First-principles data

| formula | system | theory | remark | initial-state contribution to the Zn 1s binding energy shift from the average over Zn atoms in the defect-free film [eV] | change in the atom's initial-state Zn 1s binding energy on introducing the defect [eV] |
|---|---|---|---|---|---|
| InGaZnO<sub>4</sub> in a low-density amorphous state at 5.24 g/cm³ | Zn atom (with a share of the trapped electrons; neighbours O at 2.01, 2.02 and 2.03 Å; nearest metal Zn at 2.56 Å; 1.86 Å from the defect) at an O vacancy holding one H (charge -1; as H on metal; the missing O was bonded to 1 In and 2 Zn; nearest metals In at 1.7 Å, Zn at 1.8 Å, Zn at 1.9 Å, Zn at 2.5 Å and Zn at 3.2 Å) | r²SCAN | not checked against measurements; a learned potential made the glass; metals trap two of the electrons, and in HSE06 such forms are almost never as stable as charge +1; without the cell's charged background, about 0.2 eV higher per unit of positive charge; with the core hole its sign may differ | 0.80 | 0.86 |